DFT results

When monoclinic C6NH6Br3 [P2_1/m, no. 11] ((001) biaxial strain, ε = -1%) is calculated with r2SCAN+D3(BJ) (remark: doubtful), the mh* (harmonic average over directions) is 2.179 mₑ.